{"formula": "(Mg, Ge) co-doped layered hexagonal GaN with 12.5% Mg and 12.5% Ge on the cation sites, layers held flat", "case": "fully relaxed Ga₃₆Mg₆Ge₆N₄₈ supercell, one special quasi-random structure", "xc": "r2SCAN+rVV10", "effective coordination number of N": 3.7, "mean bond length of N [Å]": 1.958}